Within r2SCAN meta-GGA, rhombohedral MnIr2Zn in R-3m, rhombohedral is found to have a net magnetization of 0.00 μ_B/atom.

RhPd3 in Pmmn was studied in MS-PBEl (remark: doubtful: the run may have ended in a false, metastable or unconverged electronic or spin state), where its net magnetization equals 0.00 μ_B/atom.

tetragonal Pd9NiSb2 in P4/mmm, tetragonal was studied in mBEEF, where its net magnetization equals 0.16 μ_B/atom.

monoclinic Fe2Pt3Ni2 in Cm, monoclinic (ε_biax = -1% in the (010) plane) was studied in GGA-PBEsol, where its net magnetization equals 1.13 μ_B/atom.

Within GGA-PBEsol, Mn3Fe3Pt2Ni2 in P4mm (at 6 GPa) is found to have a net magnetization of 1.74 μ_B/atom.

monoclinic Mn2Se3 in P2_1/m, monoclinic was studied in r2SCAN meta-GGA, where its net magnetization equals 1.60 μ_B/atom.

tetragonal Ni7Pt in P4/mmm, tetragonal (at the lattice parameters of Fe7Pt) was studied in GGA-PBEsol, where its net magnetization equals 0.53 μ_B/atom.

Within r2SCAN meta-GGA, CrMnPt4Al2 in P4mm is found to have a net magnetization of 0.00 μ_B/atom.

Within PBEsol+SOC, tetragonal Rh2CoAs in I4/mmm, tetragonal is found to have a net magnetization of 0.51 μ_B/atom.

Within DFT-LDA, tetragonal InTiTe2 in P4/mmm, tetragonal is found to have a net magnetization of 0.40 μ_B/atom.

Within WC, CsMnOsO6 in P312 is found to have a net magnetization of 0.40 μ_B/atom.

Sc2NiInO6 in R3 was studied in r2SCAN meta-GGA, where its net magnetization equals 0.10 μ_B/atom.

monoclinic Ca2MnBiO6 in C2/m, monoclinic (uniaxial [010] strain of -2.4%, laterally clamped) was studied in GGA-PBEsol, where its net magnetization equals 0.27 μ_B/atom.

Within DFT-LDA, monoclinic Ag2FeSiS4 in Pc, monoclinic (↑↓↑↓ spin order) is found to have a net magnetization of 0.00 μ_B/atom.

Within GGA-PBEsol, monoclinic CoMn2Ni6 in C2/m, monoclinic is found to have a net magnetization of 1.08 μ_B/atom.

Within r2SCAN meta-GGA, monoclinic V2Co3Ni in C2, monoclinic (remark: doubtful) is found to have a net magnetization of 0.52 μ_B/atom.